| compound | space group | case | theory | remark | surface energy [J/m2] |
|---|---|---|---|---|---|
| SrZnO2 | P3121 | (10-10) surface, 16.3 Å film | rigid-ion Morse (force field) | - | 1.1 |
| lanthanum silver oxide La4Ag2O | I4/mmm | (100) surface plane, 12.4 Å thick layer | HSEsol | doubtful: it includes the strain energy of another functional's geometry | 0.9 |
| intermetallic ScCo2 | P6_3/mmc | (10-10) surface plane, 8.2 Å thick layer | r²SCAN+rVV10 | doubtful: it includes the strain energy of another functional's geometry | 2.1 |
| Pb3CdS2Se2 | R-3m | (11-20) surface plane, 10.4 Å thick layer | PET-MAD-S 1.6 (machine-learned potential) | - | 0.4 |
| MgYAu2 | P63/mmc | (10-10) surface, 12.0 Å film | r²SCAN+SOC | doubtful: it includes the strain energy of another functional's geometry | 1.5 |
| intermetallic Pt2Pd3Cu | P4/mmm | (110) surface plane, 7.8 Å thick layer | r²SCAN+SOC | doubtful: it includes the strain energy of another functional's geometry | 1.8 |
| V2CrB6 | P6/mmm | (10-10) surface, 17.8 Å film | SevenNet-0 (machine-learned potential) | - | 2.5 |
| BaGaTaO5 | C2/c | (010) surface, 9.4 Å film | SevenNet-l3i5 (machine-learned potential) | - | 1.8 |
| intermetallic MnCo3 | I4/mmm | (100) surface plane, 3.5 Å thick layer | GGA-PBEsol | - | 2.9 |
| CoNi2Se4 | C2/m | (010) surface, 7.2 Å film | GGA-PBEsol | - | 0.7 |
| intermetallic Ta2NbGa2 | P4/mbm | (100) surface plane, 10.3 Å thick layer | r²SCAN | - | 2.8 |
| Mg2Ir3Zn6 | C2/m | (001) surface, 9.5 Å film | HSE | doubtful: it includes the strain energy of another functional's geometry | 1.4 |
| In4GaTe4Se | Imm2 | (100) surface plane, 4.3 Å thick layer | GGA-PBEsol | - | 0.3 |
| intermetallic AuCu2In4 | C2/m | (100) surface plane, 10.7 Å thick layer | HSE | doubtful: it includes the strain energy of another functional's geometry | 0.9 |
| fluorite-type PtSn2 | Fm-3m | (110) surface plane, 4.6 Å thick layer | HSE | doubtful: it includes the strain energy of another functional's geometry | 0.8 |
| intermetallic Ca2Au3Zn6 | P-62m | (10-10) surface plane, 6.6 Å thick layer | HSE | doubtful: it includes the strain energy of another functional's geometry | 0.9 |
| intermetallic V5MoMn4 | P4/mmm | (101) surface plane, 11.3 Å thick layer | AM05 | doubtful: it includes the strain energy of another functional's geometry | 3.8 |
| intermetallic La2Pd6Al | R-3m | (0001) surface plane, 11.6 Å thick layer | GGA-PBEsol | - | 1.1 |
| La3Ti2N6 | I4/mmm | (101) surface, 3.9 Å film | GGA-PBEsol | - | 1.2 |
| V2GeO6 | C2/m | (100) surface plane, 6.9 Å thick layer | GGA-PBEsol | - | 0.6 |
| intermetallic SrRh2Zn2 | I4/mmm | (100) surface plane, 6.4 Å thick layer | r²SCAN | - | 1.3 |
| yttrium platinum arsenide YPt3As | I4mm | (100) surface plane, 6.0 Å thick layer | MS-B86bl | doubtful: it includes the strain energy of another functional's geometry | 1.6 |
| indium gallium telluride InGaTe2 | I4/mcm | (101) surface plane, 13.0 Å thick layer | DFT-LDA | doubtful: it includes the strain energy of another functional's geometry | 0.5 |
| intermetallic LaIrPdGa2 | P4/nmm | (100) surface plane, 8.5 Å thick layer | HSE | doubtful: it includes the strain energy of another functional's geometry | 1.1 |